Calculated properties

Calculations on nitrogen substituting for oxygen in amorphous InGaZnO4 generated with a cooling rate of 270 K/ps (original local environment of the O site: 1 Ga at 1.84 Å, 2 Zn at 1.98 and 2.15 Å, 1 In at 2.20 Å) with DD-PBE0 (remark: a learned potential made the glass; not checked against measurements, and a related check on crystals missed; one site in one model) yield a reaction energy of filling the O vacancy (negative if favourable) (from ½N2, charge 0 when empty and -1 when filled, Fermi level at the conduction band minimum) of -0.61 eV and a reaction energy of filling the O vacancy (negative if favourable) (from ½N2, charge +2 when empty and -1 when filled, Fermi level at the conduction band minimum) of -2.28 eV.
With DD-PBE0, we obtain for N on O's site in amorphous Ga-Zn oxide (Ga:Zn = 2:1) (at an O site originally bonded to Ga at 1.85 Å, Ga at 1.90 Å, Ga at 1.90 Å) (remark: a learned potential made the glass; not checked against measurements, and a related check on crystals missed; one site in one model) a reaction energy of filling the O vacancy (negative if favourable) (from ½N2, charge 0 when empty and -1 when filled, Fermi level at the conduction band minimum) of -1.40 eV and a reaction energy of filling the O vacancy (negative if favourable) (from ½N2, charge +2 when empty and -1 when filled, Fermi level at the conduction band minimum) of -3.97 eV.
Calculations on N-doped amorphous In-Zn-O (one N_O, In:Zn = 2:1) (parent site O, CN = 4: Zn (1.98 Å), In (2.12, 2.12, 2.59 Å)) with HSE06 (relaxed in HSE06) (remark: a learned potential made the glass; not checked against measurements, and a related check on crystals missed; one site in one model) yield a reaction energy of filling the O vacancy (negative if favourable) (from ½N2, charge 0 when empty and -1 when filled, Fermi level at the conduction band minimum) of -0.01 eV and a reaction energy of filling the O vacancy (negative if favourable) (from ½N2, charge +2 when empty and -1 when filled, Fermi level at the conduction band minimum) of 1.51 eV.
With HSE06 (relaxed in HSE06), we obtain for N_O in amorphous In-Ga-Zn-O (In:Ga:Zn = 1:4:1) (O site originally coordinated by three Ga atoms at 1.83, 1.92 and 2.15 Å) (remark: a learned potential made the glass; not checked against measurements, and a related check on crystals missed; one site in one model) a reaction energy of filling the O vacancy (negative if favourable) (from ½N2, charge 0 when empty and -1 when filled, Fermi level at the conduction band minimum) of -0.54 eV and a reaction energy of filling the O vacancy (negative if favourable) (from ½N2, charge +2 when empty and -1 when filled, Fermi level at the conduction band minimum) of -0.91 eV.
Calculations on F_O in amorphous In-Ga-Zn-O (In:Ga:Zn = 2:3:1) (4-fold O site, pre-defect distances 1.95/2.12 Å to Ga and 2.13/2.30 Å to In) with r2SCAN meta-GGA (remark: a learned potential made the glass; not checked against measurements; one site in one model) yield a reaction energy of filling the O vacancy (negative if favourable) (from ½F2, charge 0 when empty and +1 when filled, Fermi level at the conduction band minimum) of -4.93 eV and a reaction energy of filling the O vacancy (negative if favourable) (from ½F2, charge +2 when empty and +1 when filled, Fermi level at the conduction band minimum) of -4.75 eV.
Calculations on N-doped amorphous Ga-Zn-O (one N_O, Ga:Zn = 1:5) (parent site O, CN = 4: Ga (1.87 Å), Zn (2.02, 2.03, 2.12 Å)) with r2SCAN meta-GGA (remark: a learned potential made the glass; not checked against measurements, and a related check on crystals missed; one site in one model) yield a reaction energy of filling the O vacancy (negative if favourable) (from ½N2, charge 0 when empty and -1 when filled, Fermi level at the conduction band minimum) of -0.12 eV and a reaction energy of filling the O vacancy (negative if favourable) (from ½N2, charge +2 when empty and -1 when filled, Fermi level at the conduction band minimum) of 0.25 eV.
With DD-PBE0, we obtain for the Cl_O defect in amorphous In2O3 (site mean) (remark: a learned potential made the glass; not checked against measurements; the sites that gave a value needn't be typical) a reaction energy of filling the O vacancy (negative if favourable) (from ½Cl2, charge 0 when empty and +1 when filled, Fermi level at the conduction band minimum) of -1.36 eV and a reaction energy of filling the O vacancy (negative if favourable) (from ½Cl2, charge +2 when empty and +1 when filled, Fermi level at the conduction band minimum) of -1.20 eV.
With HISS, we obtain for Cl on O's site in amorphous In-Zn oxide (In:Zn = 1:2) (at an O site originally bonded to Zn at 1.95 Å, Zn at 2.03 Å, In at 2.12 Å, In at 2.51 Å) (remark: a learned potential made the glass; not checked against measurements; one site in one model) a reaction energy of filling the O vacancy (negative if favourable) (from ½Cl2, charge 0 when empty and +1 when filled, Fermi level at the conduction band minimum) of -2.21 eV and a reaction energy of filling the O vacancy (negative if favourable) (from ½Cl2, charge +2 when empty and +1 when filled, Fermi level at the conduction band minimum) of -2.56 eV.
With HSE06 hybrid DFT, we obtain for N_O in amorphous In-Ga-Zn-O (In:Ga:Zn = 1:1:2) (site mean) (remark: a learned potential made the glass; not checked against measurements, and a related check on crystals missed) a reaction energy of filling the O vacancy (negative if favourable) (from ½N2, charge 0 when empty and -1 when filled, Fermi level at the conduction band minimum) of 0.27 eV and a reaction energy of filling the O vacancy (negative if favourable) (from ½N2, charge +2 when empty and -1 when filled, Fermi level at the conduction band minimum) of -0.21 eV.
Calculations on F-doped amorphous In-Zn-O (one F_O, In:Zn = 1:3) (at the oxygen site with four zinc nearest neighbours at 1.96, 1.96, 2.00 and 2.05 Å prior to defect formation) with HSE06 (relaxed in HSE06) (remark: a learned potential made the glass; not checked against measurements; one site in one model) yield a reaction energy of filling the O vacancy (negative if favourable) (from ½F2, charge 0 when empty and +1 when filled, Fermi level at the conduction band minimum) of -4.84 eV and a reaction energy of filling the O vacancy (negative if favourable) (from ½F2, charge +2 when empty and +1 when filled, Fermi level at the conduction band minimum) of -4.90 eV.
Calculations on F_O in amorphous In-Ga-Zn-O (In:Ga:Zn = 3:2:1) (original local environment of the O site: 1 Ga at 1.91 Å, 2 In at 2.17 and 2.21 Å, 1 Zn at 2.24 Å) with r2SCAN meta-GGA (remark: a learned potential made the glass; not checked against measurements; one site in one model) yield a reaction energy of filling the O vacancy (negative if favourable) (from ½F2, charge 0 when empty and +1 when filled, Fermi level at the conduction band minimum) of -5.29 eV and a reaction energy of filling the O vacancy (negative if favourable) (from ½F2, charge +2 when empty and +1 when filled, Fermi level at the conduction band minimum) of -4.02 eV.
With DD-PBE0, we obtain for N-doped amorphous In-Ga-O (one N_O, In:Ga = 1:5) (at the oxygen site with four gallium nearest neighbours at 1.89, 1.93, 2.06 and 2.28 Å prior to defect formation) (remark: a learned potential made the glass; not checked against measurements, and a related check on crystals missed; one site in one model) a reaction energy of filling the O vacancy (negative if favourable) (from ½N2, charge 0 when empty and -1 when filled, Fermi level at the conduction band minimum) of -0.67 eV and a reaction energy of filling the O vacancy (negative if favourable) (from ½N2, charge +2 when empty and -1 when filled, Fermi level at the conduction band minimum) of -1.30 eV.
Calculations on N_O in amorphous In-Ga-Zn-O (In:Ga:Zn = 3:1:2) (original local environment of the O site: 1 Ga at 1.85 Å, 2 Zn at 2.02 and 2.05 Å, 1 In at 2.11 Å) with DD-PBE0 (remark: a learned potential made the glass; not checked against measurements, and a related check on crystals missed; one site in one model) yield a reaction energy of filling the O vacancy (negative if favourable) (from ½N2, charge 0 when empty and -1 when filled, Fermi level at the conduction band minimum) of 0.70 eV and a reaction energy of filling the O vacancy (negative if favourable) (from ½N2, charge +2 when empty and -1 when filled, Fermi level at the conduction band minimum) of 0.64 eV.
Calculations on Cl-doped amorphous In-Ga-O (one Cl_O, In:Ga = 3:1) (parent site O, CN = 4: Ga (1.97 Å), In (2.12, 2.19, 2.32 Å)) with DD-PBE0 (remark: a learned potential made the glass; not checked against measurements; one site in one model) yield a reaction energy of filling the O vacancy (negative if favourable) (from ½Cl2, charge +2 when empty and +1 when filled, Fermi level at the conduction band minimum) of -0.77 eV.
Calculations on F-doped amorphous In-Zn-O (one F_O, In:Zn = 1:1) (original O-site coordination: 1 Zn + 2 In at 1.95, 2.05 and 2.11 Å, respectively) with HSE06 hybrid DFT (remark: a learned potential made the glass; not checked against measurements; one site in one model) yield a reaction energy of filling the O vacancy (negative if favourable) (from ½F2, charge 0 when empty and +1 when filled, Fermi level at the conduction band minimum) of -4.41 eV and a reaction energy of filling the O vacancy (negative if favourable) (from ½F2, charge +2 when empty and +1 when filled, Fermi level at the conduction band minimum) of -4.35 eV.
Calculations on F-doped amorphous In-Ga-O (one F_O, In:Ga = 1:2) (O site, first coordination shell in the undefected structure: 2 Ga (1.84, 1.88 Å) + 1 In (2.17 Å)) with HSE06 (relaxed in HSE06) (remark: a learned potential made the glass; not checked against measurements; one site in one model) yield a reaction energy of filling the O vacancy (negative if favourable) (from ½F2, charge 0 when empty and +1 when filled, Fermi level at the conduction band minimum) of -4.47 eV and a reaction energy of filling the O vacancy (negative if favourable) (from ½F2, charge +2 when empty and +1 when filled, Fermi level at the conduction band minimum) of -3.16 eV.
Calculations on Cl on O's site in amorphous In-Ga oxide (In:Ga = 1:1) (at an O site originally bonded to Ga at 1.83 Å, In at 2.11 Å, In at 2.16 Å) with DD-PBE0 (remark: a learned potential made the glass; not checked against measurements; one site in one model) yield a reaction energy of filling the O vacancy (negative if favourable) (from ½Cl2, charge 0 when empty and +1 when filled, Fermi level at the conduction band minimum) of -1.62 eV and a reaction energy of filling the O vacancy (negative if favourable) (from ½Cl2, charge +2 when empty and +1 when filled, Fermi level at the conduction band minimum) of -3.22 eV.
Calculations on N_O in amorphous In-Ga-Zn-O (In:Ga:Zn = 1:2:1) (O site, d(O–Zn) = 1.93, 1.94, 2.01 Å and d(O–Ga) = 2.02 Å in the defect-free cell) with r2SCAN meta-GGA (remark: a learned potential made the glass; not checked against measurements, and a related check on crystals missed; one site in one model) yield a reaction energy of filling the O vacancy (negative if favourable) (from ½N2, charge 0 when empty and -1 when filled, Fermi level at the conduction band minimum) of 0.84 eV and a reaction energy of filling the O vacancy (negative if favourable) (from ½N2, charge +2 when empty and -1 when filled, Fermi level at the conduction band minimum) of 1.53 eV.
With r2SCAN meta-GGA, we obtain for F_O in amorphous In-Ga-Zn-O (In:Ga:Zn = 2:1:1) (parent site O, CN = 4: Zn (1.97 Å), In (2.16, 2.18, 2.26 Å)) (remark: a learned potential made the glass; not checked against measurements; one site in one model) a reaction energy of filling the O vacancy (negative if favourable) (from ½F2, charge 0 when empty and +1 when filled, Fermi level at the conduction band minimum) of -5.18 eV and a reaction energy of filling the O vacancy (negative if favourable) (from ½F2, charge +2 when empty and +1 when filled, Fermi level at the conduction band minimum) of -4.60 eV.
Calculations on Cl_O in amorphous In-Ga-Zn-O (In:Ga:Zn = 10:1:1) (site mean) with DD-PBE0 (remark: a learned potential made the glass; not checked against measurements; the sites that gave a value needn't be typical) yield a reaction energy of filling the O vacancy (negative if favourable) (from ½Cl2, charge 0 when empty and +1 when filled, Fermi level at the conduction band minimum) of -1.49 eV and a reaction energy of filling the O vacancy (negative if favourable) (from ½Cl2, charge +2 when empty and +1 when filled, Fermi level at the conduction band minimum) of -1.72 eV.
With r2SCAN meta-GGA, we obtain for Cl on O's site in amorphous Ga-Zn oxide (Ga:Zn = 1:1) (at an O site originally bonded to Ga at 1.83 Å, Ga at 1.84 Å, Zn at 1.98 Å) (remark: a learned potential made the glass; not checked against measurements; one site in one model) a reaction energy of filling the O vacancy (negative if favourable) (from ½Cl2, charge 0 when empty and +1 when filled, Fermi level at the conduction band minimum) of -1.79 eV and a reaction energy of filling the O vacancy (negative if favourable) (from ½Cl2, charge +2 when empty and +1 when filled, Fermi level at the conduction band minimum) of -3.13 eV.